DFT results

formula & space group & theory & remark & result \\
\hline
Ca₂LaRuO₆ & R3̄, No. 148 & DFT (PBEsol) & not the ground state & isotropic shear modulus μ (Hill approximation) 56.21 GPa; E_VRH 147.0 GPa; c11 235.6 GPa; c12 111.3 GPa; c13 73.80 GPa; c33 180.4 GPa \\
Si₃NbC₄ & Cmmm, No. 65 & PET-OMat-S (machine-learned potential) & - & isotropic shear modulus μ (Hill approximation) 117.8 GPa; E_VRH 300.4 GPa; isotropic Poisson ratio (VRH) 0.275; longitudinal sound velocity v_l (polycrystalline) 8.714 km/s; transverse wave speed c_T in a polycrystalline solid 4.857 km/s; Debye temperature from elastic constants 764.1 K \\
PbCaTi₂O₆ & Pmm2, No. 25 & MACE-MPA-0 (machine-learned potential) & doubtful: it relaxed to a cell whose proportions differ from the given one's by over 8% & isotropic shear modulus μ (Hill approximation) 41.97 GPa; E_VRH 106.8 GPa; isotropic Poisson ratio (VRH) 0.272; longitudinal sound velocity v_l (polycrystalline) 5.035 km/s; transverse wave speed c_T in a polycrystalline solid 2.818 km/s; Debye temperature from elastic constants 389.4 K \\
FeCo₃ & Pm3̄m, No. 221 & EAM (force field) & - & isotropic shear modulus μ (Hill approximation) 50.41 GPa; E_VRH 136.9 GPa; c11 184.7 GPa; c12 149.0 GPa; c44 97.74 GPa; isotropic Poisson ratio (VRH) 0.358 \\